Calculations on an In atom (with a share of the trapped electrons; neighbours O at 2.14, 2.20 and 2.38 Å; nearest metal Zn at 2.75 Å; 3.74 Å from the defect) at an O vacancy holding one H (charge -1; as H on metal; the missing O was bonded to 2 In and 1 Ga; nearest metals Ga at 1.7 Å, In at 1.9 Å, Ga at 3.3 Å, Zn at 3.6 Å and In at 3.7 Å) in low-density amorphous InGaZnO4 (4.75 g/cm³) with r2SCAN meta-GGA (remark: a learned potential made the glass; it may ionize in a larger cell; metals trap two of the electrons, and in HSE06 such forms are almost never as stable as charge +1) yield a defect-induced increase in the s-electron population of the atom's sphere of 0.29.

With r2SCAN meta-GGA, we obtain for a Ga atom (with a share of the trapped electrons; neighbours O at 1.90 and 1.95 Å; H at 1.68 Å; nearest metal Ga at 2.47 Å; 1.2 Å from the defect) at an O vacancy holding one H (charge -1; as H on metal; the missing O was bonded to 4 Ga; nearest metals Ga at 1.2 Å, Ga at 1.5 Å, Ga at 3.2 Å, Ga at 3.4 Å and Ga at 3.4 Å) in Ga2O3 with an amorphous structure (remark: a learned potential made the glass; metals trap two of the electrons, and in HSE06 such forms are almost never as stable as charge +1) a defect-induced increase in the s-electron population of the atom's sphere of 0.17.

Calculations on an In atom (with a share of the trapped electrons; neighbours O at 2.15, 2.16 and 2.24 Å; nearest metal In at 2.87 Å; 3.95 Å from the defect) at interstitial H (charge -1; as a hydroxyl; nearest metals Zn at 2.5 Å, Zn at 2.6 Å, Ga at 2.9 Å, In at 3.4 Å and Ga at 3.5 Å) in a-InGaZnO (In:Ga:Zn = 1:1:2) with r2SCAN meta-GGA (remark: a learned potential made the glass; metals trap two of the electrons, and in HSE06 such forms are almost never as stable as charge +1) yield a defect-induced increase in the s-electron population of the atom's sphere of 0.23.

Calculations on an In atom (with a share of the trapped electrons; neighbours O at 2.13, 2.17 and 2.17 Å; nearest metal Ga at 2.63 Å; 3.52 Å from the defect) at interstitial H (charge -1; as a hydroxyl; nearest metals Zn at 2.6 Å, Ga at 2.6 Å, Ga at 2.7 Å, In at 3.3 Å and In at 3.3 Å) in a-InGaZnO (In:Ga:Zn = 1:3:2) with r2SCAN meta-GGA (remark: a learned potential made the glass; metals trap two of the electrons, and in HSE06 such forms are almost never as stable as charge +1) yield a defect-induced increase in the s-electron population of the atom's sphere of 0.22.

With r2SCAN meta-GGA, we obtain for a Ga atom (with a share of the trapped electrons; neighbours O at 1.86, 1.88 and 1.95 Å; nearest metal Zn at 2.34 Å; 2.62 Å from the defect) at interstitial H (charge -1; as a hydroxyl; nearest metals Zn at 2.3 Å, Zn at 2.4 Å, Ga at 2.5 Å, Ga at 2.6 Å and In at 2.6 Å) in amorphous In-Ga-Zn oxide (In:Ga:Zn = 3:1:1) (remark: a learned potential made the glass; it may ionize in a larger cell; metals trap two of the electrons, and in HSE06 such forms are almost never as stable as charge +1) a defect-induced increase in the s-electron population of the atom's sphere of 0.13.

Calculations on a Ga atom (with a share of the trapped electrons; neighbours O at 1.88, 1.92 and 2.06 Å; nearest metal Ga at 2.61 Å; 1.63 Å from the defect) at an O vacancy (charge 0; the missing O was bonded to 3 Ga; nearest metals Ga at 1.6 Å, Ga at 1.8 Å, Ga at 2.4 Å, Zn at 2.7 Å and Ga at 3.5 Å) in amorphous In-Ga-Zn oxide (In:Ga:Zn = 1:2:1) with r2SCAN meta-GGA (remark: a learned potential made the glass) yield a defect-induced increase in the s-electron population of the atom's sphere of 0.19.

With r2SCAN meta-GGA, we obtain for an In atom (with a share of the trapped electrons; neighbours O at 2.12, 2.20, 2.27, 2.31 and 2.48 Å; nearest metal In at 2.91 Å; 4.33 Å from the defect) at interstitial H (charge -1; as a hydroxyl; nearest metals Zn at 2.1 Å, Zn at 2.3 Å, Ga at 2.3 Å, In at 2.7 Å and In at 3.0 Å) in a-InGaZnO (In:Ga:Zn = 2:1:1) (remark: a learned potential made the glass; it may ionize in a larger cell; metals trap two of the electrons, and in HSE06 such forms are almost never as stable as charge +1) a defect-induced increase in the s-electron population of the atom's sphere of 0.16.